Calculated properties

Within r²SCAN, the Σ17 (223)[1-10] symmetric tilt grain boundary in rock-salt ZrN is found to have a shortest N-N distance of 2.66 Å, a shortest N-Zr distance of 2.08 Å and a shortest Zr-Zr distance of 3.01 Å.
the Σ7 (21-30) twin boundary in WC-type TaN was studied in r²SCAN (remark: may include another fault beside the boundary; a lower structure may exist), where its shortest N-N distance equals 2.54 Å, its shortest N-Ta distance equals 1.96 Å and its shortest Ta-Ta distance equals 2.88 Å.
the Σ75 (7-51)[11-2] symmetric tilt grain boundary in rock-salt TiN was studied in r²SCAN, where its shortest N-N distance equals 2.47 Å, its shortest N-Ti distance equals 1.90 Å and its shortest Ti-Ti distance equals 2.77 Å.